| compound | symmetry | case | theory | remark | result |
|---|---|---|---|---|---|
| SnGe₄C(100) slab | I4̄m2, tetragonal | 5.7 Å film with H-terminated surfaces | DFT-PBEsol | - | work function φ 3.98 eV |
| Bi₃Te₄ (bismuth telluride) | - | two-dimensional crystal | MS1 | - | work function φ 4.39 eV |
| Y-Au-Bi compound YAuBi₂ | P4/mmm, tetragonal | V_Au[0] defect, cell size N_atoms = 32 | DFT-HSE06 | - | density of states within about 0.4 eV of the Fermi energy 0.410 states/eV per atom |
| Sc-Au-Zn compound Sc₃Au₂Zn₄ | C2/m, monoclinic | - | MACE-MPA-0 (machine-learned potential) | - | formation energy -0.52 eV/atom |
| LaIrO₄ (lanthanum iridium oxide) | P2₁/c, monoclinic | Co_Ir defect, on 1 of 4 sublattice sites | DFT-r2SCAN | doubtful: the cells may be in different spin or electronic states, so their differences needn't come from the stated change | energy of substitution -0.71 eV |
| Sr-In-Ga compound SrIn₄Ga₃ | P4/mmm, tetragonal | Hᵢ[0] defect, 32-atom cell, μi = μi(pure element) | DFT-r2SCAN | - | E_form 0.79 eV |
| BeZnSe₂ (beryllium zinc selenide) | P4̄m2, tetragonal | S_Se defect, on 1 of 16 sublattice sites | SOGGA | doubtful: it includes the strain energy of another functional's geometry | energy of substitution -0.38 eV |
| IrNi₃Si₄ (iridium nickel silicide) | R3, rhombohedral | Co_Ni defect, on 1 of 12 sublattice sites | DFT-r2SCAN | - | density of states within about 0.4 eV of the Fermi energy 0.266 states/eV per atom |
| YbCeSe₃ (ytterbium cerium selenide) | Cmcm, orthorhombic | (100) slab, t_film = 8.0 Å | DFT-PBEsol | - | E_vac − E_VBM 4.75 eV |
| LiPoO₂Br(001) slab | P2₁/m, monoclinic | t_film = 21.5 Å | DFT-HSE06 | - | surface formation energy 0.78 J m-2 |
| Sr4RhAg | - | (010) film, about 14 Å thick (on the ordered crystal's own axes), with La for the outermost Sr | BEEF-vdW | - | theoretical VBM–CBM gap 0.00 eV |
| CaYAuGe (calcium yttrium gold germanide) | F4̄3m, cubic | (110) slab, t_film = 5.0 Å | r2SCAN+SOC | - | surface formation energy 0.75 J m-2 |